Calculated properties

Compound, Case, Theory, Remark, ¹⁷O C_Q [MHz], Integrated spin magnetization in the atom's Voronoi volume [electrons]
low quartz (SiO2), "As dopant on a Si site, charge 0, spin 1/2, about C2 symmetry, nucleus: O with 1 Si at 1.63 Å and 1 As at 1.74 Å, 1.74 Å from the atom with the most spin, mean of 2 alike", r2SCAN on HSE06 geometries, this charge is never the stable one, -7.67, 0.040